First-principles data

Compound	Space group	System	experiment	Theory	Remark	Result
ZrNbCN	P4mm	Hf substituting for Nb (next to 1 C and 5 N), 12.5% Hf	-	r²SCAN	-	cell parameter a 3.216 Å; length of lattice vector c 18.28 Å; ⟨d⟩ from the doped site to its 6 NNs 2.264 Å; relative change in volume per atom 0.532 %
TiMnRhSn	F-43m	Cd substituting for Mn, 1 in 8	-	r²SCAN	doubtful: the cells may be in different spin or electronic states, so their differences needn't come from the stated change	cell parameter a 6.361 Å; ⟨d⟩ from the doped site to its 8 NNs 2.823 Å; relative change in volume per atom 9.410 %
AlIn3As2Sb2	Pm, monoclinic	Hg on the In site (site 3 of 3), 1-in-12 replacement	-	r²SCAN	-	cell parameter a 7.650 Å; length of lattice vector b 4.383 Å; length of lattice vector c 7.654 Å; ⟨d⟩ from the doped site to its 4 NNs 2.709 Å; relative change in volume per atom -0.385 %
NiIr4La2Ge3	P-4m2, tetragonal	Ag on the Ir site (site 2 of 3), 1-in-12 replacement	-	r²SCAN	-	cell parameter a 4.228 Å; length of lattice vector c 10.33 Å; ⟨d⟩ from the doped site to its 4 NNs 2.599 Å; relative change in volume per atom 0.982 %
NaP2SbS6	P2_1, monoclinic	-	-	r²SCAN	-	cell parameter a 6.549 Å; length of lattice vector b 7.715 Å; length of lattice vector c 9.405 Å
AlFeMnNb	F-43m, cubic	Mo on the Nb site, 1-in-8 replacement	-	r²SCAN	doubtful	cell parameter a 6.135 Å; ⟨d⟩ from the doped site to its 8 NNs 2.627 Å; relative change in volume per atom -0.407 %
Ge6SSe3Te2	P3m1	-	-	r²SCAN	-	cell parameter a 3.988 Å; length of lattice vector c 21.44 Å
RuTa3Se8	Cm, monoclinic	I on the Se site (site 2 of 4), 1-in-16 replacement	-	r2SCAN+rVV10	-	cell parameter a 6.838 Å; length of lattice vector b 25.93 Å; length of lattice vector c 3.467 Å; ⟨d⟩ from the doped site to its 3 NNs 2.857 Å; relative change in volume per atom 2.645 %
GeTiTe3	-	P substituting for Te in a sheet, 1 in 24	-	r²SCAN	doubtful: the cells may be in different spin or electronic states, so their differences needn't come from the stated change	cell parameter a 6.895 Å; change in the in-plane area per atom -2.045 %
NaCl-type gallium(II) telluride	-	B on the Te site, x_B = 6.25%	-	PBEsol	-	cell parameter a 5.729 Å; ⟨d⟩ from the doped site to its 6 NNs 2.290 Å; relative change in volume per atom -3.565 %
Ga3NPSb	Imm2, orthorhombic	-	-	r²SCAN	-	cell parameter a 3.708 Å; length of lattice vector b 3.852 Å; length of lattice vector c 16.21 Å; calculated density 5.392 g/cm³; mean NN distance 2.248 Å; shortest nearest-neighbor distance 2.082 Å
Mn2Ga2Se5	-	sheet	-	r²SCAN	not the ground state	cell parameter a 3.884 Å; thickness t measured between outermost atomic centres 12.78 Å
Sc2Cu4Ga3Al	P-4m2	-	-	r²SCAN	-	cell parameter a 3.899 Å; length of lattice vector c 10.31 Å
Zn2CdMgSe4	P3m1, trigonal	-	-	r²SCAN	-	cell parameter a 4.128 Å; length of lattice vector c 13.61 Å
Al3Ga4P7	Imm2, orthorhombic	Ge on the Ga site (site 1 of 2), 1-in-8 replacement	-	r²SCAN	-	cell parameter a 3.880 Å; length of lattice vector b 26.97 Å; length of lattice vector c 5.471 Å; ⟨d⟩ from the doped site to its 4 NNs 2.404 Å; relative change in volume per atom 0.267 %
Mo2V2S5Te3	P3m1	Sb substituting for Te (site 1 of 3), 1 in 9	-	r2SCAN+rVV10	-	cell parameter a 3.298 Å; length of lattice vector c 26.00 Å; ⟨d⟩ from the doped site to its 3 NNs 2.783 Å; relative change in volume per atom -0.591 %
barium silicide (BaSi2)	P4_332, cubic	Sr on the Ba site, 1-in-16 replacement	-	r²SCAN	-	cell parameter a 6.725 Å; ⟨d⟩ from the doped site to its 8 NNs 3.355 Å; relative change in volume per atom -0.533 %
rock-salt TaC	Fm-3m	Ir substituting for Ta, 1 in 16	-	r²SCAN	-	cell parameter a 4.459 Å; ⟨d⟩ from the doped site to its 6 NNs 2.227 Å; relative change in volume per atom -0.229 %
Ca2SiSe4	Cmmm, orthorhombic	-	-	PBEsol	-	cell parameter a 8.522 Å; length of lattice vector b 11.52 Å; length of lattice vector c 3.787 Å; calculated density 3.788 g/cm³; mean NN distance 2.619 Å; average Se nearest-neighbor distance 2.522 Å
Ni3GeTe2	P63/mmc	-	a = 3.911, c = 16.02 Å (hexagonal), density 7.89 g/cm³ (hexagonal, X-ray density)	r2SCAN+D3(BJ)	-	cell parameter a 3.903 Å; length of lattice vector c 16.28 Å; calculated density 7.795 g/cm³; mean NN distance 2.460 Å; mean spacing of neighbouring layers 8.138 Å
Ga5P3As2	Imm2	-	-	HSE06	-	cell parameter a 3.927 Å; length of lattice vector b 19.63 Å; length of lattice vector c 5.545 Å; calculated density 4.595 g/cm³; mean NN distance 2.382 Å; shortest nearest-neighbor distance 2.365 Å
AlW6Ta	P4/mmm, tetragonal	Ge on the Al site, 1-in-4 replacement	-	r²SCAN	-	cell parameter a 4.486 Å; length of lattice vector c 6.357 Å; ⟨d⟩ from the doped site to its 8 NNs 2.750 Å; relative change in volume per atom -0.047 %
Al2Ga4P5As	P3m1, trigonal	Sn on the Al site (next to 3 As and 1 P), 1-in-6 replacement	-	r²SCAN	-	cell parameter a 3.893 Å; length of lattice vector c 19.23 Å; ⟨d⟩ from the doped site to its 4 NNs 2.572 Å; relative change in volume per atom 1.522 %
SnCuAg2Te4	I-42m, tetragonal	-	-	PBEsol	-	cell parameter a 6.103 Å; length of lattice vector c 12.84 Å; calculated density 6.307 g/cm³; mean NN distance 2.615 Å; shortest nearest-neighbor distance 2.537 Å